{"formula": "V₅W₃Pd₄", "sg": "I4mm", "case": "ordering with I4mm symmetry, 33% of pairs unlike", "xc": "r2SCAN+SOC", "remark": "doubtful: it includes the strain energy of another functional's geometry", "energy per atom referenced to the I4mm-ordered phase with 50% unlike pairs [meV per atom]": -33.60}